Q: What does PBEsol+SOC give for As₂CaPd₂Y (P-3m1)?
A: The electronic density of states near the Fermi level (within about 0.2 eV) is 0.378 states/eV per atom.

Task: estimate the DFT (PBEsol) result for Co₃Ni₃Pt₂ (Pmmm).
Answer: electronic density of states near the Fermi level (within about 0.2 eV) 1.132 states/eV per atom, degree of spin polarisation around EF -68.84 % and highest spin magnetic moment among all atomic sites 1.802 μB

Q: What does MS2 give for Hf₂Mg₂Sc (I4/mmm)?
A: The electronic density of states near the Fermi level (within about 0.2 eV) is 0.904 states/eV per atom.

Task: estimate the LAK result for CuPd₂Ta (P4/mmm).
Answer: electronic density of states near the Fermi level (within about 0.2 eV) 0.542 states/eV per atom and mean carrier speed at the Fermi energy 4.825 10⁵ m/s

Task: estimate the DFT-LDA result for Mn3Ni5 (Cmmm) (+2% uniaxial strain along [010]).
Answer: electronic density of states near the Fermi level (within about 0.2 eV) 0.952 states/eV per atom, degree of spin polarisation around EF 24.97 % and highest spin magnetic moment among all atomic sites 3.265 μB

Q: What does DFT (PBEsol) give for FeNi₄Pd₄ (I4/mmm)?
A: The electronic density of states near the Fermi level (within about 0.2 eV) is 1.024 states/eV per atom, the degree of spin polarisation around EF is -67.91 % and the highest spin magnetic moment among all atomic sites is 3.084 μB.

Q: What does vdW-DF-cx give for Cs₂F₆KTi (Fm-3m)?
A: The electronic density of states near the Fermi level (within about 0.2 eV) is 0.823 states/eV per atom, the degree of spin polarisation around EF is 100 % and the highest spin magnetic moment among all atomic sites is 0.886 μB.

Task: estimate the DFT (PBEsol) result for Fe₃MnSi₄ (R3) (ε_biax = +1.6% in the (0001) plane).
Answer: electronic density of states near the Fermi level (within about 0.2 eV) 0.815 states/eV per atom, degree of spin polarisation around EF -21.27 % and avg. in-plane stress (+ = tension) 7.537 GPa

Task: estimate the HSE06 hybrid DFT result for Ag₄Au₅Sb (P3m1) (pressurized to 16 GPa).
Answer: electronic density of states near the Fermi level (within about 0.2 eV) 0.204 states/eV per atom

Q: What does SCAN give for Ni3Si (Pm-3m)?
A: The electronic density of states near the Fermi level (within about 0.2 eV) is 0.532 states/eV per atom and the mean carrier speed at the Fermi energy is 1.584 10⁵ m/s.

Task: estimate the rev-vdW-DF2 result for Ga₂SeTe₂ (R3m) (same cell size and shape as Sb₂SeTe₂) (remark: doubtful: a control may not isolate what it is meant to, or may not be quite as described).
Answer: electronic density of states near the Fermi level (within about 0.2 eV) 0.442 states/eV per atom

Task: estimate the DFT (PBEsol) result for NiPdSiSr (P-3m1).
Answer: electronic density of states near the Fermi level (within about 0.2 eV) 0.556 states/eV per atom and E − E(R3m) -1.41 meV per atom